{"compound": "lutetium pyrosilicate (Lu2Si2O7)", "space_group": "#12", "system": "16 GPa", "method": "DFT-PBEsol", "static dielectric constant ε0": 9.8}
{"compound": "ordered Sc0.25In0.5Ga0.25N", "space_group": "#12", "system": "-1.5% biaxial strain parallel to (010)", "method": "DFT-PBEsol", "static dielectric constant ε0": 50.8}